Computed values

one excess H2O in molecular or dissociated (2 OH) form in a-InGaZnO (In/Ga/Zn = 2/1/3)
functional: DD-PBE0
remark: a learned potential made the glass; not checked against measurements, and a related check on crystals missed
standard deviation over sites beside voids of the energy as two hydroxyls less that as the whole molecule: 0.55 eV

gaseous GeMe3I⁻, doublet, in loosely held pieces, anion of: iodotrimethylgermane
functional: ωB97X-D3(BJ)
zero-point energy E_ZP: 2.988 eV

gaseous GeCl2(OEt)⁺, cation of: dichloro(ethoxo)germanium
functional: ωB97M-V//ωB97X-D3(BJ)
spin degeneracy of the electronic ground state: 1

free pair of neutral titanium and thallium atoms, lowest-lying state found, measured from the free-atom dissociation limit
functional: scalar-relativistic PBE0
remark: not checked against measurements
pair potential V(r) at r = 0.7 Å: 754.7 eV
pair potential V(r) at r = 0.8 Å: 450.3 eV
pair potential V(r) at r = 0.9 Å: 280.2 eV

gaseous RhBr4, name: rhodium tetrabromide
functional: PBE0-D3(BJ)//ωB97X-D3(BJ)
remark: not checked against measurements
ionization energy without geometry relaxation: 9.38 eV
adiabatic ionization energy (AIE): 9.10 eV
EA_v: 3.80 eV

bare a-HfO2, inhibitor layer of aniline (bound by aniline → C6H6N* + H*), supercell area of 1.19 nm²
functional: HSE06-D3(BJ)//r²SCAN+rVV10
remark: r2SCAN+rVV10 missed its lab check on layers' densities and losses; one patch of a glass that a learned potential made
reaction energy per added molecule from 0 to 0.8 per nm²: -2.17 eV
reaction energy per added molecule from 0.8 to 1.7 per nm²: -2.25 eV
reaction energy per added molecule from 1.7 to 2.5 per nm²: -1.04 eV

free pair of neutral ruthenium and cesium atoms, collision treated classically, repulsive wall only, lowest state found, as a function of relative translational energy
functional: scalar-relativistic LDA
remark: not checked against measurements
σ_MT(E = 100 eV): 5.30 Å²
σ_MT(E = 300 eV): 3.50 Å²
σ_MT(E = 1000 eV): 1.97 Å²
σ_MT(E = 3000 eV): 1.07 Å²

a free-standing (001) film of 6 cation layers cut from tetragonal (P42/nmc) ZrO2, indexed on a 3.6 × 3.6 × 5.2 Å cell, with 1 × (O replaced by 2 F) on each face per 26 Å² cell
functional: r²SCAN+rVV10
remark: not checked against measurements; the film left that phase as it relaxed, and what it became depends on the search
excess stress per surface in the direction of the 5.08 Å cell edge (positive values tensile): -0.27 N/m
excess in-plane normal force per unit width per face perpendicular to the 5.08 Å cell edge (positive in tension): 1.06 N/m
magnitude of the excess shear force per unit length per face along the 5.08 Å cell edge: 1.61 N/m

alpha-quartz SiO2 (P3221), C on Si's site next to interstitial Cu, charge +1, atom: Cu with 4 O at 2.06 to 2.14 Å and 1 C at 2.66 Å, part of the defect
functional: r2SCAN meta-GGA
QTAIM atomic charge of Cu in the ground state: 0.73 e

interstitial H in amorphous Ga-Zn oxide (Ga:Zn = 1:2), 156-atom sample no. 7
functional: HSE06 (relaxed in HSE06)
remark: a learned potential made the glass; the activation energy is too high, to judge by measurements
macroscopic migration barrier, highest saddle on the easiest long-range path minus deepest-site energy, q = +1: 1.43 eV

GaN (P63mc) with Mg on 1.39% of the Ga sites (6.1×10²⁰ cm⁻³), periodic array of neutral dopants, at the undoped r2SCAN lattice, no spin-orbit coupling
functional: r2SCAN meta-GGA
remark: the same calculation in HSE06 missed its lab check
optical (conductivity) effective mass of holes in the c direction (undoped host, RBA, same carrier density): 1.53 m_0
rigid-band in-plane (⊥ c) optical effective mass of the undoped host at the same hole density: 1.45 m_0

bare RuAl(110), F atom (bonded to B, and to Ru of the surface; one of 2 alike) of intact adsorbed BF3, coverage 1.00 per nm²
functional: r²SCAN+rVV10
F–B bond length: 1.38 angstrom
d(F–Ru_surf): 2.41 angstrom
height above the topmost non-hydrogen atom of the adsorbate-free surface: 2.5 angstrom